- Mn2HgS2Te (Imm2, #44): DFT (PBEsol) (remark: not the ground state) bulk modulus B_0 50 GPa
- Ta2Ni3PdAu2 (Ibam, #72), ordered Ibam structure with 50% unlike-atom pairs: DFT (PBEsol) bulk modulus B_0 231 GPa
- PtIr2Si2 (P-3m1, #164): hybrid DFT (HSE06) bulk modulus B_0 235 GPa
- Pt2NiCo3 (C2/m): DFT (PBEsol) bulk modulus B_0 248 GPa
- In2MoO6 (I-42m, #121): DFT (PBEsol) bulk modulus B_0 146 GPa
- Sc2AsSbO8 (Cmmm, #65): SevenNet-0 (machine-learned potential) bulk modulus B_0 174 GPa
- CoNi3Ge2 (P3m1, #156): PET-OMat-S (machine-learned potential) bulk modulus B_0 180 GPa
- ScGaMgO4 (R3m, #160): DFT (PBEsol) bulk modulus B_0 167 GPa
- C15 TiCo2: EAM (force field) bulk modulus B_0 158 GPa
- Cu3Au-type VPt3: hybrid DFT (HSE06) bulk modulus B_0 240 GPa
- Cu5Co3Ni6 (Cm, #8): EAM (force field) bulk modulus B_0 141 GPa
- InAlS3 (Pm-3m, #221): SevenNet-0 (machine-learned potential) bulk modulus B_0 70 GPa
- NbVSe4 (Pm, #6): rVV10 bulk modulus B_0 43 GPa
- Si7Ge2Sn5 (R3m, #160): PET-OMat-S (machine-learned potential) bulk modulus B_0 56 GPa
- Ru4Cu (Immm, #71): PET-OMat-S (machine-learned potential) bulk modulus B_0 254 GPa
- ordered Zr0.2Ti0.8Se2 (P-3m1, #164), at the lattice parameters of ZrTi4S10: r2SCAN+D3(BJ) bulk modulus B_0 75 GPa
- LiZn2AlSe4 (I-4, #82), at the lattice parameters of LiCd2AlSe4: hybrid DFT (HSE06) bulk modulus B_0 31 GPa
- CsTaBr3 (P6_3/mmc, #194): PET-MAD-S 1.6 (machine-learned potential) bulk modulus B_0 21 GPa
- Li2CdSn (F-43m, #216): DFT (PBEsol) bulk modulus B_0 44 GPa
- Sc5HfLi4 (P4/mmm, #123): DFT (r2SCAN) bulk modulus B_0 38 GPa
- Mg3Hg3Se5Te (P3m1): DFT (r2SCAN) bulk modulus B_0 47 GPa
- TaTi2Mo3 (I4/mmm, #139): PET-MAD-S 1.6 (machine-learned potential) bulk modulus B_0 168 GPa
- MnPd2Pt9 (P4/mmm, #123): DFT (PBEsol) bulk modulus B_0 260 GPa
- Ag2CdSiS4 (I-42m, #121): DFT (PBEsol) bulk modulus B_0 69 GPa
- MgCd2HgSe4 (P3m1, #156): PET-OMat-S (machine-learned potential) bulk modulus B_0 44 GPa
- ordered AlP0.6As0.4 (C2, #5): DFT (PBEsol) bulk modulus B_0 81 GPa
- Sr2CdO2I2 (C2/m, #12): rVV10 bulk modulus B_0 38 GPa
- CaMg5GaSn (C2/c, #15): DFT (PBEsol) bulk modulus B_0 41 GPa
- Fe3Ni4 (R3): MACE-MPA-0 (machine-learned potential) bulk modulus B_0 176 GPa
- Y2Pt6B (Fm-3m, #225), at the lattice parameters of Sc2Pt6B: PET-MAD-S 1.6 (machine-learned potential) bulk modulus B_0 236 GPa
- Rh5PtAl6 (Cmmm, #65): SevenNet-l3i5 (machine-learned potential) bulk modulus B_0 191 GPa
- HfFeRhIn (F-43m, #216): DFT (r2SCAN) bulk modulus B_0 188 GPa